formula & symmetry & case & theory & remark & result \\
\hline
NaBiTi₂O₆ (sodium bismuth titanate) & C2/c, #15 & - & HISS & - & electron effective mass 1.87 m_e \\
Zr₂C (dizirconium carbide) & P-3m1, #164 & - & DFT-LDA & doubtful: it includes the strain energy of another functional's geometry & formation energy per atom -0.65 eV atom⁻¹ \\
SrNiAl₂ & Cmcm, #63 & - & r2SCAN meta-GGA & - & calculated electronic band gap 0.00 eV \\
ScCu₂TaO₆ & R3, #146 & - & PET-OMat-S (machine-learned potential) & without LO-TO splitting & highest Γ-point phonon frequency 729 cm-1 \\
BaRhBiO₆ & P-31c, #163 & - & DFT (PBEsol) & - & maximum spin magnetic moment on a single atom 0.994 Bohr magnetons \\
Rb₂CuNiCl₆ & P-3m1, #164 & +2% (0001) biaxial strain & DFT (PBEsol) & doubtful & atomic volume 24.4 Å3/atom \\
Co₇Al₂ & P-3m1, #164 & AFM, alternating (11-20) planes & DFT (PBEsol) & - & crystallographic density D_x 8.172 g/cm³; mean nearest-neighbour distance 2.416 Å \\
LiS (lithium disulfide) & P6₃/mmc, #194 & +4.5% biaxial strain parallel to (0001), zero out-of-plane strain & DFT-LDA & - & calculated electronic band gap 1.20 eV \\